DFT results

DFT-LDA gives Mg3ZnSe4 (space group P3m1) a low-frequency dielectric constant of 7.9.
r2SCAN+rVV10 predicts that tetragonal Ba₂TiSnO₆ (space group P4/mmm) (+2% uniaxial strain parallel to [001]) (remark: doubtful) has a direction-averaged hole mass mh (harmonic mean) of 1.161 m₀.
PET-MAD-S 1.6 (machine-learned potential) gives Ta2W3CN4 (space group I4/mmm) a G_Hill of 104.5 GPa, a Young's modulus (Voigt–Reuss–Hill average) of 282.0 GPa, an elastic stiffness c11 of 594.9 GPa, an elastic stiffness c12 of 331.1 GPa, an elastic stiffness c13 of 204.4 GPa and an elastic stiffness c33 of 328.6 GPa.
rVV10 gives orthorhombic Ga₂B₂N₃As (space group Pmm2) (under 4 GPa pressure) a me* of 0.21 m₀.